| Crystal | Space group | System | Method | Result |
|---|---|---|---|---|
| CoNi3 | P4/nmm | - | PBEsol+DMFT | maximum PM-phase persistent d-shell moment 0.889 μ_B; largest instantaneous d-shell magnetic moment 1.659 μ_B; effective mass enhancement 2.229 |
| C3H3BrN2S3 | P21/m, #11 | -1% biaxial strain in the (001) plane | r2SCAN+D3(BJ) | a-axis length 6.958 Å; b 6.735 Å; lattice parameter c 8.330 Å; calculated density 2.098 g cm⁻³; average nearest-neighbor distance 1.379 Å; shortest S–neighbor distance in the first coordination shell 1.635 Å |
| MgHg4Zn2Te7 | Imm2, #44 | - | PBEsol | calculated E_gap 0.00 eV |
| Hf2ZrSnS8 | P-1, #2 | P-1 order | rev-vdW-DF2 | E_form -1.39 eV/atom |
| CsLuS2 | R-3m | - | Hartree-Fock | calculated E_gap 9.32 eV |
| Co2Si3 | P-3m1, #164 | - | PBEsol | density of states within about 0.2 eV of the Fermi energy 0.309 states/eV per atom |
| MgGeAs2 | I-42d, #122 | - | WC | average volume per atom 25.3 Å^3/atom |
| ThSeF2 | Pmmn | - | r2SCAN | transverse sound velocity v_t of the polycrystalline aggregate 2.363 km s⁻¹; Debye characteristic temperature from elastic data 304.4 K |